Calculations on Hf2SiGe in Pmn21 with LDA (remark: doubtful: it includes the strain energy of another functional's geometry) yield an energy relative to the composition-weighted average of HfGe and HfSi in their Pnma forms of 11.92 meV per atom.